Calculated properties

Within MS1, the (010) face of indium gallium aluminum arsenide (InGaAl₃As₅) (Cm, No. 8) (8.1-Å-thick slab) is found to have an ionization energy of 5.40 eV.
The (010) face of In₃Ga₂PSb₄ (Imm2, No. 44) (8.8-Å-thick slab) was studied in r²SCAN, where its ionization energy equals 4.64 eV.
Within r²SCAN, a two-dimensional structure of WSTe (Pm, No. 6) (2-layer stack) is found to have an ionization energy of 4.99 eV.
The (100) face of RbAuSeS₂ (C2/c, No. 15) (12.1-Å-thick slab) was studied in HSE (remark: doubtful: the cells may differ in a second way, such as a distortion that only some of them made, so their differences needn't come from the stated change), where its ionization energy equals 5.55 eV.
Within GGA-PBEsol, the (100) face of Ba₂HgPSb (P2₁/m, No. 11) (7.6-Å-thick slab) is found to have an ionization energy of 3.03 eV.
The (110) face of strontium silver telluride (SrAg₂Te₂) (C2/c, No. 15) (9.7-Å-thick slab) was studied in r2SCAN+D3(BJ)-ATM, where its ionization energy equals 4.68 eV.
The (010) face of K₂Ag₂GeSe₄ (Fddd, No. 70) (13.7-Å-thick slab) was studied in r²SCAN, where its ionization energy equals 5.29 eV.
Within r²SCAN, the (110) surface of Pb5S3Se2 (I4/mmm) (6.0 Å film) is found to have an ionization energy of 4.55 eV.
Within r2SCAN+D4, the (311) surface of CaF2 (Fm-3m) (4.9 Å film) is found to have an ionization energy of 6.94 eV. When CaF2 (Fm-3m) is measured, the ionisation energy is 11.96 eV (printed as work function, counted from valence band top).
A sheet of Sn3S2Se4 (C2/m) (2 layers) was studied in LDA, where its ionization energy equals 6.26 eV.
A (110) slab of Cs₂In₂As₂S (slab thickness of about 12 Å, indexed in the ordered cell, Cs atoms nearest the surface replaced with Tl) was studied in HSE, where its ionization energy equals 5.15 eV.
Within HISS, a two-dimensional structure of GaSF (Pnnm, No. 58) (2-layer stack) is found to have an ionization energy of 9.89 eV.
A two-dimensional structure of Pt₃TeS₄Se (R3, No. 146) (2-layer stack) was studied in LDA (remark: doubtful), where its ionization energy equals 4.86 eV.
The (001) face of potassium magnesium hydride (K₂MgH₄) (I4/mmm, No. 139) (20.1-Å-thick slab) was studied in BEEF-vdW, where its ionization energy equals 3.90 eV.
Within r2SCAN+D3(BJ)+SOC, a two-dimensional structure of CdClI (P2₁/m, No. 11) (2-layer stack) is found to have an ionization energy of 6.52 eV.
Within r²SCAN, the (010) face of Pb₄SSeTe₂ (C2/m, No. 12) (6.6-Å-thick slab) is found to have an ionization energy of 4.48 eV.
Within r2SCAN+SOC, the (11-20) surface of Sc2PBi (R-3m) (3.8 Å film) is found to have an ionization energy of 4.61 eV.
The (010) face of InGaPAs (Pmm2, No. 25) (10.2-Å-thick slab) was studied in HSE, where its ionization energy equals 5.24 eV.
Within SCAN, the (100) face of rubidium lithium selenide (RbLiSe) (P4/nmm, No. 129) (6.8-Å-thick slab) is found to have an ionization energy of 4.17 eV.
Within BEEF-vdW, a two-dimensional structure of tin zinc oxide (Sn₃ZnO₄) (Amm2, No. 38) (2-layer stack) (remark: doubtful) is found to have an ionization energy of 4.55 eV.
The (010) face of barium silicide (Ba₂Si) (Pnma, No. 62) (7.9-Å-thick slab) was studied in HSEsol, where its ionization energy equals 2.30 eV.
The (11-20) surface of Mg2HgZn2Se5 (R3m) (6.2 Å film) was studied in r²SCAN, where its ionization energy equals 5.89 eV.
The (110) surface of YAgSnTe3 (P21/m) (7.6 Å film) was studied in HSE, where its ionization energy equals 5.30 eV.
The (100) face of Sc₂Se₂Te (Immm, No. 71) (5.9-Å-thick slab) was studied in HSEsol, where its ionization energy equals 5.14 eV.
The (112̄0) face of In₄N₃As (P3m1, No. 156) (5.5-Å-thick slab) was studied in r²SCAN, where its ionization energy equals 5.11 eV.
The (010) face of magnesium zinc oxide (MgZn₂O₃) (Pmn2₁, No. 31) (9.6-Å-thick slab) was studied in HSE, where its ionization energy equals 6.08 eV.
Within r²SCAN, the (112̄0) face of CdInAsS (R3m, No. 160) (6.3-Å-thick slab) is found to have an ionization energy of 5.59 eV.
Within HSE, the (100) surface of Ga2AlSb3 (Cmc21) (19.4 Å film) is found to have an ionization energy of 4.93 eV.
Within GGA-PBEsol, the (010) face of bismuth antimonide (Bi₅Sb₇) (Cm, No. 8) (19.9-Å-thick slab) is found to have an ionization energy of 4.29 eV.
The (110) face of beryllium hydride (BeH₂) (I4̄2d, No. 122) (13.9-Å-thick slab) was studied in LDA, where its ionization energy equals 7.41 eV.
The (010) face of Ga₂Al₃As₄Sb (Imm2, No. 44) (4.1-Å-thick slab) was studied in HISS, where its ionization energy equals 5.63 eV.
A two-dimensional structure of Hf₃S₄Se₂ (P31m, No. 157) (4-layer stack) was studied in LDA, where its ionization energy equals 6.14 eV.